* LaMnCuC (P4/nmm): r2SCAN reflectance (450 nm) 46 %, reflectance (550 nm) 51 %, reflectance (633 nm) 50 %, reflectance (650 nm) 52 %
* NaCoCrSe3 (P21/m): r2SCAN energy of formation -0.79 eV/atom
* Sn₃AuSr (Cmmm, No. 65): r2SCAN mean Bader charge (Sr) 1.42 e, mean Bader charge (Au) -1.10 e, mean Bader charge (Sn) -0.10 e
* Np₄KO₁₂ (C2/m, No. 12), 237Np Mössbauer resonance: r2SCAN mean isomer shift against NpAl2 -49 mm/s
* YAsS (I4/mmm, No. 139): r2SCAN mean Bader basin volume (Y) 14.2 Å³, mean Bader basin volume (As) 22.8 Å³, mean Bader basin volume (S) 25.3 Å³
* CoVAs (F4̄3m, No. 216): r2SCAN states at the Fermi level per eV per atom of its element (V 3d) 1.47, states at the Fermi level per eV per atom of its element (Co 3d) 0.78, states at the Fermi level per eV per atom of its element (As 4s) 0.011, states at the Fermi level per eV per atom of its element (As 4p) 0.10
* AlIn₂ (C2/c, No. 15): r2SCAN unscreened plasma energy of free electrons 8.94 eV, least unscreened plasma energy over polarisations 8.78 eV, lowest plasmon 11.88 eV, plasmonic quality −ε1/ε2 at 633 nm 2.2, sunlight absorbed by an opaque piece 11 %, daylight through a 10 nm film 12 %
* TlC₄O₂F₂ (P1̄, No. 2): r2SCAN elastic constant (C24) 3.6 GPa, elastic constant (C25) -2.0 GPa, elastic constant (C26) -3.7 GPa, elastic constant (C34) 3.8 GPa, elastic constant (C35) -12.0 GPa, elastic constant (C36) 0.2 GPa
* Ca2FeSi2 (C2/m): r2SCAN net moment 0.00 μB/atom
* GaCo₂La₆ (Immm, No. 71): r2SCAN permittivity at 633 nm (ε1) -5.2, permittivity at 633 nm (ε2) 23
* Zn₄Pt₃MgLa₂ (P4̄m2, No. 115): r2SCAN states at the Fermi level 0.51 per eV per atom
* VNb₃Te₆ (P6₃22, No. 182): r²SCAN+rVV10 field gradient Vzz (V) 1.25 ×10²¹ V/m², field gradient's asymmetry (V) 0.00, quadrupole coupling size (V) 1.57 MHz, highest NQR line (V) 0.336 MHz, field gradient Vzz (Te) 5.28 ×10²¹ V/m², field gradient's asymmetry (Te) 0.72